First-principles data

| Compound | Symmetry | Case | experiment | Theory | Remark | m_e* [m_0] |
|---|---|---|---|---|---|---|
| indium scandium aluminum oxide In2ScAlO6 | P-6m2, hexagonal | - | - | LDA | - | 0.29 |
| SbTiNbO6 | P-1, triclinic | -0.5% biaxial strain in the (001) plane | - | PBEsol | doubtful | 2.24 |
| Li4TiCO6 | C2, monoclinic | - | - | PBEsol | doubtful | 7.14 |
| Ge3SO6 | Cmcm, orthorhombic | - | - | LDA | - | 0.59 |
| MgZn5S3Se3 | P3m1, trigonal | - | - | r²SCAN | - | 0.18 |
| hafnon (HfSiO4) | - | - | - | PBEsol | doubtful | 2.99 |
| BaHg2Si2S7 | Pc | - | - | PW91 | - | 0.47 |
| Au3TaSe2Te2 | Cmm2, orthorhombic | - | - | PBEsol | - | 0.23 |
| scandium gallium aluminum oxide ScGa2AlO6 | R3, rhombohedral | +2.4% uniaxial strain along [0001], other dimensions held | - | PBE | - | 0.37 |
| TiSiO4 | P21/c | - | - | r²SCAN | - | 1.57 |
| Al3As2Sb | I-4m2 | - | - | PW91 | - | 0.11 |
| alpha-quartz SiO2 | P3221, trigonal | -1.5% biaxial strain in the (11-20) plane | SiO2 (amorphous): electron mass 0.5 m_e (film, tunnelling effective mass, thermally grown thin oxide, Fowler-Nordheim tunnelling) | PBEsol | - | 0.50 |
| KLaO2 | R-3m | +3.6% biaxial strain in the (10-10) plane | - | TASK | doubtful | 0.94 |
| Sc2MgCdAl2O8 | Pm, monoclinic | - | - | PBEsol | - | 0.46 |
| yttrium scandium gallium nitride Y2Sc2GaN5 | R3m, rhombohedral | - | - | PBE | - | 0.29 |
| indium gallium aluminum oxide InGa2AlO6 | R3, rhombohedral | - | - | PW91 | - | 0.22 |
| Cs2VPbBr6 | Fm-3m | - | - | revPBE | - | 0.62 |
| cesium gold indium chloride Cs2AuInCl6 | Pmn21, orthorhombic | - | - | PBE+D3 | - | 0.65 |
| Cd4P6ICl | C2 | -1.6% biaxial strain in the (010) plane | - | r²SCAN | - | 0.32 |
| SnWO5 | I4mm | - | - | PBE | - | 1.03 |
| Al3PAs2 | Imm2 | +2% uniaxial strain along [010], other dimensions held | - | PBEsol+SOC | - | 0.32 |
| lithium nickel fluoride LiNiF4 | Cmmm, orthorhombic | - | - | r²SCAN | - | 1.64 |
| lead cadmium sulfide PbCdS2 | P3m1, trigonal | at 1 GPa | - | PBEsol | - | 0.38 |
| YInGa4Al2N8 | Pm, monoclinic | - | - | PBE | - | 0.20 |